Rb4ICl7 in Amm2 by DFT-r2SCAN → formation energy -1.47 eV/atom
SbScSr in P4/nmm, No. 129 by DFT-PBEsol → formation energy -0.82 eV/atom
AgW7 in Cmmm, No. 65 by r2SCAN+SOC (remark: doubtful: it includes the strain energy of another functional's geometry) → formation energy 0.18 eV/atom
NbSn2 in I4/mcm, No. 140 by DFT-HSE06 (remark: doubtful: it includes the strain energy of another functional's geometry) → formation energy -0.13 eV/atom
As2CsKZn2 in P-3m1, No. 164 by DFT-PBEsol → formation energy -0.43 eV/atom
Au2Cu4MgZn in C222, No. 21 by DFT (LDA) (remark: doubtful: it includes the strain energy of another functional's geometry) → formation energy -0.16 eV/atom
Np3O4Se4Th in I4mm, No. 107 by DFT-PBEsol → formation energy -2.31 eV/atom
Co8Cr3Fe in Cm, No. 8 by MACE-MPA-0 (machine-learned potential) → formation energy 0.05 eV/atom
Al2In3N2P3 in R3m, No. 160 by DFT-PBEsol → formation energy -0.24 eV/atom
HfIn3Sc2 in P4/mmm, No. 123 by r2SCAN+rVV10 → formation energy -0.46 eV/atom
Ge2Si2Y3 in C2/m, No. 12 by DFT (LDA) (remark: doubtful: it includes the strain energy of another functional's geometry) → formation energy -0.82 eV/atom
Bi2O6Pb in P-31m, No. 162 by r2SCAN-L → formation energy -1.03 eV/atom